Compound & Space group & Functional & Result \\
\hline
CsCdVBr$_{6}$ & C2 & r²SCAN+U+rVV10 & m$_{e}$* 21.00 mₑ \\
SrLaSbTe & R3m & r²SCAN+rVV10 shifted to the HSE06 gap & calculated energy difference ΔE (absorption onset minus band gap) 0.56 eV; lowest photon energy with direct absorption coefficient α$_{dir}$ ≥ 10 μm⁻¹ 1.73 eV; direct contribution to the absorption coefficient at 589 nm 19 per μm; ideal solar cell efficiency for a 0.5 μm thick absorber with direct absorption only 16.7 % \\
Zr3Zn4Se & I4/mcm & r2SCAN & electric field gradient V$_{zz}$ at Zn 2.01 ×10²¹ V/m²; asymmetry parameter of the electric field gradient at Zn 0.24; unsigned quadrupole coupling constant (QCC) of Zn 5.93 MHz; highest zero-field quadrupole resonance frequency of the Zn nuclei 1.76 MHz; electric field gradient V$_{zz}$ at Se -7.92 ×10²¹ V/m²; asymmetry parameter of the electric field gradient at Se 0.00 \\
C$_{10}$H$_{10}$CuN$_{2}$O$_{4}$ & P$\bar{1}$ & r²SCAN+rVV10 shifted to the HSE06 gap & real part of the refractive index at 589 nm with the electric field 37° off the b axis 1.53; refractive index at 589 nm in a direction 32° from the a axis 1.67; refractive index at 589 nm at 31° to the c axis 1.81 \\
Rb3HgPd2F9 & P-3m1 & r²SCAN shifted to the HSE06 gap & n$_{∞}$ 1.79; optical dielectric constant 3.20; refractive index at 589 nm 1.88; long-wavelength Δn 0.021; birefringence at 589 nm 0.030; Abbe no. 9.3 \\
Ca5InAl5 & P-6m2 & r2SCAN & E$_{f}$ -0.37 eV per atom \\
C$_{6}$H$_{18}$N$_{8}$O$_{6}$S$_{2}$ & P$\bar{1}$ & HSE06 & calculated VBM–CBM gap 4.24 eV \\
Ba$_{3}$La$_{2}$UN$_{6}$ & C2/m & r²SCAN shifted to the HSE06 gap & calculated energy difference ΔE (absorption onset minus band gap) 0.45 eV; lowest photon energy with direct absorption coefficient α$_{dir}$ ≥ 10 μm⁻¹ 2.04 eV; direct contribution to the absorption coefficient at 589 nm 11 per μm; ideal solar cell efficiency for a 0.5 μm thick absorber with direct absorption only 22.7 % \\